Calculated properties

With DFT-HSE06, we obtain for interstitial Si (Si_i) in galena (PbS) a distance between Si and its nearest neighbor S in the +4 charge state of 2.13 Å and a distance between Si and its nearest neighbor S in the +2 charge state of 2.14 Å.